DFT results

* rhombohedral ZrSeHI (space group R3m): HSE12s calculated Eg (direct) 2.649 eV